First-principles data

We ran rev-vdW-DF2 on single Zr atom on freestanding 1H-phase NbS2 monolayer with two S vacancies on opposite faces at nearest sites (remark: not checked against measurements) and found that its through-sheet diffusion barrier from where the atom lands is 1.79 eV.

When single W atom on freestanding 1H-phase MoS2 monolayer with two S vacancies on opposite faces at nearest sites is calculated with RPBE on r²SCAN+rVV10 geometries (remark: not checked against measurements; leaving the opening costs more), the through-sheet diffusion barrier from where the atom lands is 3.02 eV.

When isolated Re atom on a suspended pristine 1T-HfS2 monolayer is calculated with r²SCAN+rVV10 (remark: not checked against measurements), the through-sheet diffusion barrier from where the atom lands is 1.90 eV.

We ran rev-vdW-DF2 on r²SCAN+rVV10 geometries on Sr single atom on suspended monolayer h-BN containing a four-atom vacancy cluster (B + 3 nearest neighbours) (remark: not checked against measurements) and found that its through-sheet diffusion barrier from where the atom lands is 1.55 eV.

We ran HSE06-D3(BJ) on r²SCAN+rVV10 geometries on one O atom on free-standing pristine monolayer h-BN (remark: r2SCAN+rVV10 missed the one such barrier measured; bonds of the sheet break open; the atom probably desorbs more easily than it passes; partly strain, at r2SCAN+rVV10's lattice constant) and found that its permeation barrier across the sheet relative to the landing site is 3.72 eV.

When one Pt atom on freestanding graphene containing a 55-77 Stone-Wales defect is calculated with r²SCAN+rVV10 (remark: not checked against measurements; assumes that the spin changes freely), the through-sheet diffusion barrier from where the atom lands is 4.08 eV.

We ran HSE06+rVV10 on r²SCAN+rVV10 geometries on isolated K atom on substrate-free 1H-WS2 single layer with two side-by-side through-thickness S divacancies (remark: not checked against measurements) and found that its through-sheet diffusion barrier from where the atom lands is 5.41 eV.

When one W atom on free-standing monolayer 1H-WSe2 with a vacancy of one W and all its six Se neighbours is calculated with HSE06+rVV10 on r²SCAN+rVV10 geometries (remark: not checked against measurements; the empty opening is metastable; leaving the opening costs more), the through-sheet diffusion barrier from where the atom lands is 0.69 eV.

When one Ag atom on a suspended 1H-MoS2 monolayer having a single upper-face S vacancy, with 6% biaxial tensile strain is calculated with r²SCAN+rVV10 (remark: not checked against measurements; from below, a trap on the path costs more to leave), the energy barrier for penetration through the sheet from above, measured from the landing site is 2.49 eV and the penetration barrier from below, relative to the landing site is 1.28 eV.

When single In atom on freestanding 1H-phase MoS2 monolayer with two S vacancies on opposite faces at nearest sites is calculated with r²SCAN+rVV10 (remark: not checked against measurements), the through-sheet diffusion barrier from where the atom lands is 4.25 eV.

When one Al atom on free-standing monolayer 1H-MoS2 with two S vacancies, one in each face and as close as they can be is calculated with RPBE on r²SCAN+rVV10 geometries (remark: not checked against measurements; assumes that the spin changes freely), the through-sheet diffusion barrier from where the atom lands is 2.49 eV.

We ran r²SCAN+rVV10 on Mn single atom + V_S(top) + V_S(bottom), nearest pair, in free-standing 1T-HfS2 monolayer (remark: not checked against measurements) and found that its through-sheet diffusion barrier from where the atom lands is 1.77 eV.